Calculated properties

When LiAgPuF6 in P-31c is calculated with r2SCAN+U, the Pu-site μ<sub>spin</sub> magnitude (incl. SOC) is 3.37 μB and the total spin magnetization with SOC is 3.86 μB per formula unit.